Simulation summary

Q: What does rev-vdW-DF2 give for BH2OC(CH3)(CHC(CH3)(O)) adsorbed on the Mo(111) surface (remark: this method missed its lab check)?
A: The adsorption energy E_ads (negative = bound) is -3.00 eV and the energy of formation from BH3(g), H2O(g), CH4(g) and H2(g) is 0.55 eV.

Q: What does RPBE//rev-vdW-DF2 give for Ir(acac)3 adsorbed on Si-precovered Ir(111) (7.4 Si/nm²) (1.61 nm² cell, acac: acetylacetonate) (remark: the same calculation in rev-vdW-DF2 missed its lab check on clean surfaces)?
A: The adsorption energy E_ads (negative = bound) is -0.12 eV and the ΔE_ads relative to the clean surface (positive = weaker adsorption) is -1.65 eV.

Task: estimate the ωB97M-V//r2SCAN+rVV10 result for SiMe3(NMe2) adsorbed on amorphous SiO2 with 4.1 OH per nm² (coverage 0.69 per nm², intact) (remark: the same calculation in r2SCAN+rVV10 missed its lab check; one small patch, and a learned potential made the glass; the surface is metastable, as it has a lower form).
Answer: adsorption energy (negative if bound) -1.03 eV

Task: estimate the rev-vdW-DF2//r2SCAN+rVV10 result for Co(CO)3(NO) adsorbed on clean Ge(100)-(2×2), primitive cell, buckled dimers (non-dissociative adsorption, θ = 0.78 nm⁻²) (remark: the same calculation in r2SCAN+rVV10 missed its lab check).
Answer: adsorption energy (negative if bound) -0.75 eV

Task: estimate the r2SCAN+rVV10 in VASP result for acetylacetone (enol) adsorbed on bare β-Ga2O3(010) (non-dissociative adsorption, θ = 0.73 nm⁻²) (remark: the surface is metastable, as it has a lower form; at best metastable, as a reacted form is lower in r2SCAN+rVV10; a bond of the surface opens).
Answer: adsorption energy (negative if bound) -2.32 eV

Task: estimate the r2SCAN+rVV10 result for Ru(EtCp)2 adsorbed on hydroxylated monoclinic ZrO2(-111), with 4.5 bridging OH per nm² (non-dissociative adsorption, θ = 0.75 nm⁻²) (remark: not checked against measurements).
Answer: adsorption energy (negative if bound) -1.06 eV

Task: estimate the HSE06-D3//r2SCAN+rVV10 result for hydroxylated α-Al2O3(0001) (15.3 bridging OH per nm²) with adsorbed SiF2 (non-dissociative adsorption, θ = 0.73 nm⁻²) (remark: not checked against measurements).
Answer: adsorption energy (negative if bound) -1.56 eV

Task: estimate the rev-vdW-DF2 result for HfCp2Cl2 adsorbed on Co(0001), with a full layer of H in fcc hollows (non-dissociative adsorption, θ = 1.19 nm⁻²) (remark: not checked against measurements).
Answer: adsorption energy (negative if bound) -0.65 eV

Q: What does RPBE//rev-vdW-DF2 give for CH3NCH2 adsorbate on Al3Ti(110), Al-terminated (remark: the same calculation in rev-vdW-DF2 missed its lab check)?
A: The adsorption energy E_ads (negative = bound) is -0.39 eV and the formation energy (gas-phase references: CH4, NH3, H2) is 2.93 eV.

Q: What does rev-vdW-DF2 give for SiH2I2 adsorbed on Ni-terminated δ-Ni2Si(100) (axes b < a < c) (remark: this method missed its lab check; an adsorbate has partly split; some starts fell apart, so it may be short-lived)?
A: The adsorption energy E_ads (negative = bound) is -2.64 eV and the formation energy (gas-phase references: HI, SiH4, H2) is -3.97 eV.

Task: estimate the r2SCAN+rVV10//rev-vdW-DF2 result for SiH4 adsorbate on NiSi2(111), Si-terminated (remark: the same calculation in rev-vdW-DF2 missed its lab check).
Answer: adsorption energy E_ads (negative = bound) -0.20 eV

Task: estimate the RPBE//rev-vdW-DF2 result for CH3CCH_ad on N-term. ε-TaN(10-11) (remark: the same calculation in rev-vdW-DF2 missed its lab check).
Answer: adsorption energy E_ads (negative = bound) -2.45 eV and formation energy referenced to gas-phase CH4 and H2 2.52 eV